Simulation summary

## TaPtZn [P6̄2m, No. 189]
DFT-r2SCAN results
Zn quadrupolar coupling constant CQ (absolute value): 10.6 MHz
highest-frequency Zn NQR line: 3.16 MHz

## LaAu₅Ga₂Sn [P4/mmm, No. 123]
DFT-r2SCAN results
Ga quadrupolar coupling constant CQ (absolute value): 6.24 MHz
highest-frequency Ga NQR line: 3.12 MHz
electric field gradient Vzz at Sn: -3.17 ×10²¹ V/m²
η of the EFG at Sn: 0.00

## Sc₃CoGa [Fmmm, No. 69]
DFT-r2SCAN results
Ga quadrupolar coupling constant CQ (absolute value): 11.4 MHz
highest-frequency Ga NQR line: 5.77 MHz

## SrCu₄Ga₄ [I4/m, No. 87]
DFT-r2SCAN results
Cu quadrupolar coupling constant CQ (absolute value): 20.4 MHz
highest-frequency Cu NQR line: 10.2 MHz
electric field gradient Vzz at Ga: -4.41 ×10²¹ V/m²
η of the EFG at Ga: 0.16
Ga quadrupolar coupling constant CQ (absolute value): 18.2 MHz
highest-frequency Ga NQR line: 9.15 MHz